DFT results

pristine W(110), H2O adsorbed on a full inhibitor layer of hexamethyldisilazane (bound by SiMe3(NHSiMe3) → Si2C6H18N* + ½ H2; 2.0 per nm²), in-plane cell area 1.48 nm², pressure of the gas 10 Pa
functional: transition-state theory on optB88-vdW//r2SCAN+rVV10
remark: r2SCAN+rVV10 missed its lab check on layers' densities and losses; includes a rearrangement of the surface; some of the layer's molecules broke further as it was packed
log10 of the equilibrium fractional coverage by the intact molecule, ignoring reactions (250 °C): -6.7

hydroxylated ZrO2(-111) in the monoclinic phase, with 4.5 bridging OH/nm², bis(ethylcyclopentadienyl)ruthenium adsorbed on a full inhibitor layer of butylphosphonic acid (bound by BuPO3H2 + OH* → PC4H10O3* + H2O; 4.5 per nm²), less one molecule per cell,, in-plane cell area 1.33 nm², pressure of the gas 10 Pa
functional: transition-state theory on HSE06-D3(BJ)//r2SCAN+rVV10
remark: not checked against measurements; the reference layer relaxed to a lower form; with estimated vibrations
log10 of the equilibrium fractional coverage by the intact molecule, ignoring reactions (250 °C): -5.9

bare C54-TiSi2(001), tetrakis(dimethylamido)hafnium adsorbed on a full inhibitor layer of bis(dimethylamino)dimethylsilane (bound by SiMe2(NMe2)2 → SiC4H12N* + C2H6N*; 1.3 per nm²), 1.57 nm² cell, gas at 10 Pa
functional: transition-state theory on r2SCAN+rVV10
remark: not checked against measurements; the slab has a lower form; with estimated vibrations
log10 of the equilibrium fractional coverage by the intact molecule, ignoring reactions (250 °C): -9.4

amorphous TiO2 surface with an OH density of 4.1 nm⁻², H2 adsorbed on a full inhibitor layer of butylphosphonic acid (bound by BuPO3H2 + OH* → PC4H10O3* + H2O; 3.4 per nm²), in-plane cell area 1.46 nm², pressure of the gas 10 Pa
functional: transition-state theory on HSE06-D3(BJ)//r2SCAN+rVV10
remark: r2SCAN+rVV10 missed its lab check on layers' densities and losses; one patch of a glass that a learned potential made
log10 of the equilibrium fractional coverage by the intact molecule, ignoring reactions (250 °C): -6.8

amorphous Si3N4 with 4.3 NH2 and 4.3 NH per nm², MoO2Cl2 adsorbed on a full inhibitor layer of trichloro(propyl)silane (bound by Si(nPr)Cl3 + H* → SiC3H7Cl2* + HCl; 2.6 per nm²), less one molecule per cell,, 1.16 nm² cell, gas at 10 Pa
functional: transition-state theory on optB88-vdW//r2SCAN+rVV10
remark: not checked against measurements; one patch of a glass that a learned potential made; the slab has a lower form; with estimated vibrations
log10 of the equilibrium fractional coverage by the intact molecule, ignoring reactions (400 °C): -8.1

amorphous SiO2 surface with an OH density of 4.1 nm⁻², RuO4 adsorbed on a full inhibitor layer of butyltrihydroxysilane (bound by Si(nBu)(OH)3 + H* → SiC4H11O2* + H2O; 2.8 per nm²), less one molecule per cell,, in-plane cell area 1.45 nm², pressure of the gas 10 Pa
functional: transition-state theory on rev-vdW-DF2//r2SCAN+rVV10
remark: not checked against measurements; one patch of a glass that a learned potential made; the slab has a lower form; with estimated vibrations
log10 of the equilibrium fractional coverage by the intact molecule, ignoring reactions (250 °C): -7.2

pristine Mo(110), bis(ethylbenzene)molybdenum adsorbed on a full inhibitor layer of pyridine (bound by pyridine → C5H4N* + ½ H2; 4.6 per nm²), in-plane cell area 1.54 nm², pressure of the gas 10 Pa
functional: transition-state theory on rev-vdW-DF2//r2SCAN+rVV10
remark: not checked against measurements; a structure isn't fully relaxed; with estimated vibrations
log10 of the equilibrium fractional coverage by the intact molecule, ignoring reactions (250 °C): -8.9

pristine Ru(0001), dichlorobis(cyclopentadienyl)hafnium adsorbed on a full inhibitor layer of acetylacetone (enol) (bound by Hacac → C5H7O2* + ½ H2; 2.5 per nm²), in-plane cell area 1.57 nm², pressure of the gas 10 Pa
functional: transition-state theory on optB88-vdW//r2SCAN+rVV10
remark: not checked against measurements; with estimated vibrations
log10 of the equilibrium fractional coverage by the intact molecule, ignoring reactions (250 °C): -3.8

amorphous HfO2 with 6.7 OH per nm², benzotriazole adsorbed, 1.19 nm² cell, gas at 10 Pa
functional: transition-state theory on ωB97M-V//r2SCAN+rVV10
remark: not checked against measurements; one patch of a glass that a learned potential made
log10 of the equilibrium fractional coverage by the intact molecule, ignoring reactions (250 °C): -0.1

amorphous Al2O3 surface with an OH density of 7.2 nm⁻², MoCl5 adsorbed on a full inhibitor layer of (dimethylamino)dimethyl(octyl)silane (bound by SiMe2(nOct)(NMe2) + H* → SiC10H23* + C2H7N; 2.7 per nm²), less one molecule per cell,, in-plane cell area 1.11 nm², pressure of the gas 10 Pa
functional: transition-state theory on rev-vdW-DF2//r2SCAN+rVV10
remark: not checked against measurements; energies may be too low, as the slab itself rearranged; it binds more strongly between the inhibitors; one patch of a glass that a learned potential made; rates may be too high at low temperature; the slab has a lower form; with estimated vibrations
log10 of the equilibrium fractional coverage by the intact molecule, ignoring reactions (400 °C): -7.9

TiN (100), bare, bis(ethylcyclopentadienyl)ruthenium adsorbed on a full inhibitor layer of butyltrihydroxysilane (bound by Si(nBu)(OH)3 → SiC4H11O3* + ½ H2; 5.6 per nm²), in-plane cell area 1.78 nm², pressure of the gas 10 Pa
functional: transition-state theory on rev-vdW-DF2//r2SCAN+rVV10
remark: not checked against measurements; its electronic state is in doubt; with estimated vibrations
log10 of the equilibrium fractional coverage by the intact molecule, ignoring reactions (250 °C): -11.0

bare Cu(111), RuO4 adsorbed on a full inhibitor layer of acetylacetone (enol) (bound by Hacac → C5H7O2* + ½ H2; 2.7 per nm²), 1.48 nm² cell, gas at 10 Pa
functional: transition-state theory on rev-vdW-DF2//r2SCAN+rVV10
remark: not checked against measurements; the inhibitors move aside, over an unknown barrier; with estimated vibrations
log10 of the equilibrium fractional coverage by the intact molecule, ignoring reactions (250 °C): 0.0

germanium (100) surface, 2×1 dimer reconstruction, with one hydrogen atom on each dimer atom, GeCl4 adsorbed, in-plane cell area 1.28 nm², pressure of the gas 10 Pa
functional: transition-state theory on rev-vdW-DF2//r2SCAN+rVV10
remark: not checked against measurements
log10 of the equilibrium fractional coverage by the intact molecule, ignoring reactions (250 °C): -9.6

pristine Pt(111), tetrakis(dimethylamido)hafnium adsorbed on a full inhibitor layer of bis(dimethylamino)dimethylsilane (bound by SiMe2(NMe2)2 → SiC6H17N2* + ½ H2; 1.2 per nm²), in-plane cell area 1.67 nm², pressure of the gas 10 Pa
functional: transition-state theory on r2SCAN+rVV10
remark: not checked against measurements; with estimated vibrations
log10 of the equilibrium fractional coverage by the intact molecule, ignoring reactions (250 °C): -2.9

bare Si0.5Ge0.5(100), with buckled dimers (p(2×2)), SiHCl3 adsorbed, 1.22 nm² cell, gas at 10 Pa
functional: transition-state theory on optB88-vdW//r2SCAN+rVV10
remark: not checked against measurements; one random arrangement of the alloy
log10 of the equilibrium fractional coverage by the intact molecule, ignoring reactions (250 °C): -7.8